Simulation summary

1. F absorbed interstitially just beneath the CoSi(100) surface with Co/Si termination, 1.3 F atoms/nm², lowest-energy site within 2.15 Å below the surface: BEEF-vdW on rescaled rev-vdW-DF2 geometries (remark: the same calculation in rev-vdW-DF2 missed its lab check on pure metals; the clean slab may be magnetic) formation energy of absorbed fluorine from HF(g) with ½ H2(g) as byproduct (negative means exothermic) 4.09 eV
2. interstitial fluorine just below the aluminum-terminated (110) surface of Al3Ti, F areal density 1.4 nm⁻², energetically preferred site between 2.15 and 5 Å deep: rev-vdW-DF2 (remark: this method missed its lab check on pure metals) formation energy of absorbed fluorine from HF(g) with ½ H2(g) as byproduct (negative means exothermic) 0.66 eV, energy relative to the F adatom 2.18 eV
3. interstitial boron just below the silicon-terminated (111) surface of NiSi2, B areal density 2.0 nm⁻², energetically preferred site between 2.58 and 5.16 Å deep: BEEF-vdW on rescaled rev-vdW-DF2 geometries (remark: the same calculation in rev-vdW-DF2 missed its lab check on pure metals) absorption energy of B relative to BH3(g) − 3/2 H2(g) (negative = exothermic) 2.10 eV, energy relative to the B adatom 1.12 eV
4. interstitial C in the Mo(111) subsurface, 1.9 C atoms/nm², lowest-energy site within 2.15 Å below the surface: RPBE on rescaled rev-vdW-DF2 geometries (remark: the same calculation in rev-vdW-DF2 missed its lab check on pure metals) absorption energy E_abs (C from gaseous CH4 minus 2 H2, negative values exothermic) 2.38 eV, energy relative to the C adatom 0.88 eV
5. interstitial H in the Ru(10-11) subsurface, 1.5 H atoms/nm², lowest-energy site within 2.15 Å below the surface: RPBE on rescaled rev-vdW-DF2 geometries (remark: the same calculation in rev-vdW-DF2 missed its lab check on pure metals) absorption energy per H atom with respect to H2 gas (negative when exothermic) 0.54 eV, energy relative to the H adatom 1.03 eV
6. interstitial chlorine just below the silicon-terminated (10-12) surface of NbSi2, 1.0 Cl atoms/nm², lowest-energy site within 2.15 Å below the surface: RPBE on rescaled rev-vdW-DF2 geometries (remark: the same calculation in rev-vdW-DF2 missed its lab check on pure metals; a host atom moved far off its site; metastable, as a structure with a displaced host atom lies over 1 eV lower) formation energy of absorbed chlorine from HCl(g) with ½ H2(g) as byproduct (negative means exothermic) 5.80 eV
7. interstitial O beneath the N-terminated (10-11) surface of ε-TaN, 1.2 O atoms/nm², lowest-energy site within 2.15 Å below the surface: RPBE on rescaled rev-vdW-DF2 geometries (remark: the same calculation in rev-vdW-DF2 missed its lab check on pure metals; metastable, as a structure with a displaced host atom lies lower) absorption energy (O referenced to gas-phase H2O − H2, negative = exothermic) 0.78 eV, energy relative to the O adatom 2.75 eV
8. O absorbed interstitially just beneath the NiSi(010) surface with Ni/Si termination, lattice parameters ordered b < a < c, 1.7 atoms nm⁻² O, minimum-energy site 2.15–4.3 Å into the slab: r2SCAN+rVV10 on rescaled rev-vdW-DF2 geometries (remark: the same calculation in rev-vdW-DF2 missed its lab check on pure metals; metastable, as a structure with a displaced host atom lies lower) absorption energy (O referenced to gas-phase H2O − H2, negative = exothermic) 2.20 eV, energy relative to the O adatom 3.46 eV
9. interstitial chlorine just below the silicon-terminated (10-12) surface of TaSi2, Cl areal density 1.0 nm⁻², energetically preferred site between 2.15 and 4.3 Å deep: rev-vdW-DF2 (remark: this method missed its lab check on pure metals; metastable, as a structure with a displaced host atom lies over 1 eV lower) formation energy of absorbed chlorine from HCl(g) with ½ H2(g) as byproduct (negative means exothermic) 6.70 eV
10. subsurface interstitial S under the Pt(111) surface, 2.1 S atoms/nm², most stable site 2.15 to 4.3 Å deep: RPBE on rescaled rev-vdW-DF2 geometries (remark: the same calculation in rev-vdW-DF2 missed its lab check on pure metals; in this small cell a structure with slid planes lies lower) absorption energy (S referenced to gas-phase H2S − H2, negative = exothermic) 2.55 eV, energy relative to the S adatom 4.10 eV
11. interstitial C beneath the Al-terminated (110) surface of γ-TiAl, indices of the four-atom cell, 1.5 C atoms/nm², most stable site 2.15 to 5 Å deep: BEEF-vdW on rescaled rev-vdW-DF2 geometries (remark: the same calculation in rev-vdW-DF2 missed its lab check on pure metals) absorption energy E_abs (C from gaseous CH4 minus 2 H2, negative values exothermic) 0.73 eV, energy relative to the C adatom -0.61 eV
12. interstitial F in the W(100) subsurface, 1.2 F atoms/nm², lowest-energy site within 2.15 Å below the surface: r2SCAN+rVV10 on rescaled rev-vdW-DF2 geometries (remark: the same calculation in rev-vdW-DF2 missed its lab check on pure metals) formation energy of absorbed fluorine from HF(g) with ½ H2(g) as byproduct (negative means exothermic) 4.85 eV, energy relative to the F adatom 6.75 eV
13. interstitial O in the subsurface region of the Mo/Si-terminated tetragonal MoSi2(110) surface, O areal density 1.9 nm⁻², energetically preferred site between 2.15 and 4.3 Å deep: RPBE on rescaled rev-vdW-DF2 geometries (remark: the same calculation in rev-vdW-DF2 missed its lab check on pure metals) absorption energy (O referenced to gas-phase H2O − H2, negative = exothermic) 3.42 eV, energy relative to the O adatom 4.08 eV